DFT results

r2SCAN run on cubic Ni7Ru [No. 225], He_i center (remark: in a cell of 16 atoms) finished: He–host binding energy for a single guest atom = -4.35 eV, volume change on inserting one He atom = 8.3 Å^3